formula; symmetry; theory; V/N [Å3/atom]
HfZr2PtSe8; No. 6; r²SCAN+D3(BJ); 24.2